{"formula": "Pd in place of one Mo atom 2.1 Å below the Mo(110) surface", "xc": "BEEF-vdW on rescaled rev-vdW-DF2 geometries", "remark": "the same calculation in rev-vdW-DF2 missed its lab check on pure metals", "ΔE_sub (Pd from Pd(s), Mo to Mo(s)) [eV]": 0.94, "energy of the impurity at this site relative to the same kind of site 4.4 Å deep (negative means more stable here) [eV]": 0.01}
{"formula": "substitutional boron impurity on a host site 2.2 Å below the stepped (211) face of rhodium", "case": "B relaxes off the site", "xc": "r²SCAN+rVV10 on rescaled rev-vdW-DF2 geometries", "remark": "the same calculation in rev-vdW-DF2 missed its lab check on pure metals; the slab may have a lower magnetic state", "substitutional impurity formation energy (μ_B set by gaseous BH3 minus 3/2 H2, μ_Rh by bulk solid Rh) [eV]": -0.74, "energy of the impurity at this site relative to the same kind of site 4.5 Å deep (negative means more stable here) [eV]": -0.91}
{"formula": "H substituting for one Al atom in the top layer of Al/Ni-terminated NiAl(110)", "case": "H sits at the side of the vacancy, whose formation is included", "xc": "r²SCAN+rVV10 on rescaled rev-vdW-DF2 geometries", "remark": "the same calculation in rev-vdW-DF2 missed its lab check on pure metals", "substitution energy (H taken from gaseous ½ H2, Al returned to solid Al) [eV]": 2.04, "energy of the impurity at this site relative to the same kind of site 4.2 Å deep (negative means more stable here) [eV]": -0.76}
{"formula": "single silver atom substituted into the ruthenium lattice 2.1 Å beneath the (0001) face", "xc": "BEEF-vdW on rescaled rev-vdW-DF2 geometries", "remark": "the same calculation in rev-vdW-DF2 missed its lab check on pure metals", "ΔE_sub (Ag from Ag(s), Ru to Ru(s)) [eV]": 2.01, "energy of the impurity at this site relative to the same kind of site 4.2 Å deep (negative means more stable here) [eV]": 0.24}
{"formula": "Cl in place of one Ni atom 2.0 Å below the ferromagnetic Ni(111) surface", "xc": "rev-vdW-DF2", "remark": "this method missed its lab check on pure metals", "ΔE_sub for μ(Cl) = E(HCl gas) − ½ E(H2 gas) and μ(Ni) = E(FM solid Ni) [eV]": 2.88, "energy of the impurity at this site relative to the same kind of site 4.0 Å deep (negative means more stable here) [eV]": -0.01}
{"formula": "Br substituting for one Co atom 4.0 Å beneath the (0001) surface of ferromagnetic Co", "xc": "BEEF-vdW on rescaled rev-vdW-DF2 geometries", "remark": "the same calculation in rev-vdW-DF2 missed its lab check on pure metals", "ΔE_sub for μ(Br) = E(HBr gas) − ½ E(H2 gas) and μ(Co) = E(FM solid Co) [eV]": 3.35}
{"formula": "O in place of one Si atom 0.3 Å below the Si-terminated C49-TiSi2(021) surface", "case": "axes a < c < b, O relaxes off the site", "xc": "r²SCAN+rVV10 on rescaled rev-vdW-DF2 geometries", "remark": "the same calculation in rev-vdW-DF2 missed its lab check on pure metals; the real surface would probably be partly covered by its own adatoms", "E_f(O_Si) referenced to H2O(g) − H2(g) and solid Si [eV]": -0.91, "energy of the impurity at this site relative to the same kind of site 5.1 Å deep (negative means more stable here) [eV]": -2.96}
{"formula": "one Al atom filling a single Si vacancy 5.1 Å beneath the Si/Ti-terminated (0001) facet of Ti5Si3", "xc": "BEEF-vdW on rescaled rev-vdW-DF2 geometries", "remark": "the same calculation in rev-vdW-DF2 missed its lab check on pure metals", "ΔE_sub (Al from Al(s), Si to Si(s)) [eV]": 1.32}
{"formula": "one Ru atom filling a single Co vacancy 0.9 Å beneath the Co/Si-terminated (100) facet of CoSi", "xc": "rev-vdW-DF2", "remark": "this method missed its lab check on pure metals; the clean slab may be magnetic", "E_sub (Ru from Ru(s), Co to FM Co(s)) [eV]": -0.01}
{"formula": "W in place of one Si atom in the top plane of the Si-terminated hexagonal MoSi2(10-11) surface", "xc": "rev-vdW-DF2", "remark": "this method missed its lab check on pure metals", "ΔE_sub (W from W(s), Si to Si(s)) [eV]": 2.35, "energy of the impurity at this site relative to the same kind of site 4.5 Å deep (negative means more stable here) [eV]": -0.11}
{"formula": "one Ag-for-Si substitution 2.5 Å deep in tetragonal WSi2(112) with Si termination", "xc": "r²SCAN+rVV10 on rescaled rev-vdW-DF2 geometries", "remark": "the same calculation in rev-vdW-DF2 missed its lab check on pure metals", "ΔE_sub (Ag from Ag(s), Si to Si(s)) [eV]": 3.02, "energy of the impurity at this site relative to the same kind of site 4.4 Å deep (negative means more stable here) [eV]": -0.14}
{"formula": "TaSi2(10-12) slab with one Sn atom substituted at the Ta site 0.8 Å below its Si-terminated surface", "case": "Sn relaxes off the site", "xc": "RPBE on rescaled rev-vdW-DF2 geometries", "remark": "the same calculation in rev-vdW-DF2 missed its lab check on pure metals", "ΔE_sub for host + α-Sn(s) → Sn-substituted host + Ta(s) [eV]": 1.64}
{"formula": "I-doped stepped Ir(211) (one substitutional dopant in the top plane)", "case": "I relaxes off the site", "xc": "rev-vdW-DF2", "remark": "this method missed its lab check on pure metals; metastable, as the impurity lies lower away from the site", "I_Ir defect formation energy with chemical potentials fixed by gas-phase HI minus ½ H2 for I and the elemental solid for Ir [eV]": -1.89, "energy of the impurity at this site relative to the same kind of site 4.6 Å deep (negative means more stable here) [eV]": -6.31}
{"formula": "one Nb atom filling a single Al vacancy 2.2 Å beneath the Al/Ir-terminated (110) facet of IrAl", "xc": "r²SCAN+rVV10 on rescaled rev-vdW-DF2 geometries", "remark": "the same calculation in rev-vdW-DF2 missed its lab check on pure metals", "ΔE_sub (Nb from Nb(s), Al to Al(s)) [eV]": 1.05, "energy of the impurity at this site relative to the same kind of site 4.4 Å deep (negative means more stable here) [eV]": -0.74}
{"formula": "MnP-type RhSi(011) slab with one C-for-Si substitution 1.4 Å from its Si-terminated surface", "case": "axes b < a < c, C relaxes off the site", "xc": "BEEF-vdW on rescaled rev-vdW-DF2 geometries", "remark": "the same calculation in rev-vdW-DF2 missed its lab check on pure metals", "reaction energy for C substitution on the Si site, consuming CH4(g) and producing 2 H2(g) and Si(s) [eV]": 4.65, "energy of the impurity at this site relative to the same kind of site 4.2 Å deep (negative means more stable here) [eV]": -0.40}
{"formula": "one Zn atom filling a single Al vacancy 2.2 Å beneath the Al/Rh-terminated (110) facet of RhAl", "xc": "rev-vdW-DF2", "remark": "this method missed its lab check on pure metals", "ΔE_sub (Zn from Zn(s), Al to Al(s)) [eV]": 1.27, "energy of the impurity at this site relative to the same kind of site 4.3 Å deep (negative means more stable here) [eV]": 0.15}